{"formula": "Mg2SSe2TeZn2", "sg": "Fmm2", "case": "1 + 1 superlattice", "xc": "GGA-PBE", "mean interatomic distance between magnesium and its 4 nearest neighbouring atoms [Å]": 2.603}